Computed values

Q: What does HSE06 give for PdSi [C2/m, No. 12] (on the lattice of NiSi)?
A: The theoretical band gap is 0.00 eV.
Experiment gives unstrained PdSi (B31, Pnma) a band gap of 0 eV (a metal, no gap).

Q: What does rSCAN give for CGePb [P-3m1, No. 164] (remark: doubtful: it includes the strain energy of another functional's geometry)?
A: The formation energy is 0.84 eV/atom.

Q: What does r2SCAN give for Cd2InNaS4 [Fmm2, No. 42]?
A: The theoretical band gap is 1.97 eV.

Task: estimate the r2SCAN result for AuNi5 [P4/mmm, No. 123].
Answer: bulk modulus 200 GPa

Q: What does HSE06 give for GaNbO4 [C2/m] (+1.5% uniaxial strain along [100], other dimensions held)?
A: The mean distance to the nearest neighbour is 1.881 Å, the shortest distance from O to its first shell of neighbours is 1.786 Å and the longest distance from O to its first shell of neighbours is 2.196 Å.

Q: What does SevenNet-l3i5 (machine-learned potential) give for Ga2RuZr6 [P-62m, No. 189]?
A: The formation energy is -0.42 eV/atom.

Task: estimate the r2SCAN result for Be4Se5Zn [I-4m2, No. 119] (remark: doubtful).
Answer: electron effective mass 0.40 m_e

Task: estimate the AM05 result for Al2AuCo2FeTi2 [P-4m2, No. 115] (+1.5% biaxial strain in the (001) plane).
Answer: density of states within about 0.4 eV of the Fermi level 0.679 states/eV per atom and largest spin moment on one atom 0.947 μB

Q: What does PBEsol give for Al2Ga6Hf [P6/mmm, No. 191]?
A: The formation energy is -0.06 eV/atom.

Q: What does r2SCAN give for Cu4MgMnZn2 [P4/mmm, No. 123] (-3% biaxial strain in the (100) plane)?
A: The density of states within about 0.4 eV of the Fermi level is 0.305 states/eV per atom and the largest spin moment on one atom is 3.871 μB.

Task: estimate the PBEsol result for TaNbRh6 [P4/mmm] (-1.5% biaxial strain in the (001) plane).
Answer: volume 14.1 Å³/atom

Q: What does HSE06+D3 give for C7H5BrO2 [P21, No. 4]?
A: The mean distance from the Br site to its first shell of neighbours is 1.901 Å.

Task: estimate the HSE12 result for Ag2Ni6Pb11Sn [Pm, No. 6].
Answer: volume 22.1 Å³/atom

Task: estimate the PBEsol result for L21 Co2MnSb.
Answer: formation energy -0.08 eV/atom

Task: estimate the SOGGA11 result for BMg3N3 [P4/mmm, No. 123] (+0.75% biaxial strain in the (100) plane).
Answer: lowest optical phonon at the zone centre (negative if imaginary) 141.3 cm⁻¹

Q: What does LAK give for Cu4GeMg2S6Se2Si [Cm, No. 8] (at 10 GPa)?
A: The theoretical band gap is 1.87 eV.

Q: What does r2SCAN+rVV10 give for calomel (ClHg)?
A: The hole mass (harmonic mean over directions) is 1.209 m_e.

Q: What does PBEsol give for Cu2TiSe2Te [Imm2] (-1.5% biaxial strain in the (001) plane)?
A: The volume is 22.6 Å³/atom.

Q: What does r2SCAN give for Ti2CoAl5 [P4/mmm] (remark: doubtful)?
A: The lowest optical phonon at the zone centre (negative if imaginary) is 160.0 cm⁻¹.

Task: estimate the r2SCAN result for CoGa2La [Cmcm, No. 63].
Answer: formation energy -0.48 eV/atom

Task: estimate the PBEsol result for Al4As5B [I-4m2, No. 119] (on the lattice of Al4BP5).
Answer: theoretical band gap 0.55 eV

Task: estimate the HSE03 result for In2TiZn [P4/mmm, No. 123].
Answer: elastic Debye temperature 326.4 K

Q: What does CHGNet 0.3.0 (machine-learned potential) give for BaHfO8V2 [P-3m1, No. 164]?
A: The bulk modulus is 49 GPa.

Q: What does HSE12 give for FeIn5 [I4/mcm, No. 140]?
A: The density of states within about 0.4 eV of the Fermi level is 0.339 states/eV per atom, the spin polarisation near the Fermi level is -9.43 % and the largest spin moment on one atom is 3.170 μB.

Q: What does PBEsol give for CuSb3Sn2 [Cm, No. 8]?
A: The volume is 31.0 Å³/atom.

Task: estimate the MS1 result for AgInSe2 [Fd-3m, No. 227] (remark: doubtful: it includes the strain energy of another functional's geometry).
Answer: energy relative to the R-3m order 0.791 meV/atom

Q: What does r2SCAN give for Bi2MgSn2 [R-3m, No. 166]?
A: The bulk modulus is 41 GPa.

Q: What does r2SCAN+D3(BJ) give for ZrPdSi [Pnma] (+1.5% biaxial strain in the (001) plane)?
A: The energy relative to the unstrained cell is 7.266 meV/atom and the mean in-plane stress, positive in tension is 4.682 GPa.

Q: What does PBEsol give for Mn2FePtNi2 [P3m1]?
A: The volume is 12.2 Å³/atom.

Q: What does sX-LDA give for BCaN3Sr2 [P4/mmm, No. 123]?
A: The theoretical band gap is 1.18 eV.

Task: estimate the PBEsol result for Ti3GaN [Cmcm].
Answer: theoretical band gap 0.00 eV

Q: What does PBEsol give for CdS2Zn [P4/mmm, No. 123]?
A: The volume is 18.0 Å³/atom.